| crystal | system | theory | remark | Mo Bader charge (ground state) [e] | Bader charge of Mo with the core hole (hole charge included) [e] | peak-to-peak variation of the initial-state molybdenum 3d5/2 shift among like atoms [eV] |
|---|---|---|---|---|---|---|
| clean Mo(110) | surface Mo atom (bonded to H and 10 Mo, and to Si of the adsorbate; level with the adsorbate-free surface's top heavy atom; one of 3 alike) beside the adsorbed product of the step SiH2* → SiH* + H* (earlier: SiH4 dissociates at its bond to H, then the fragment gives H to the face), coverage 0.89 per nm² | r²SCAN on r²SCAN+rVV10 geometries | the product may have lower forms | 0.13 | -0.36 | 0.16 |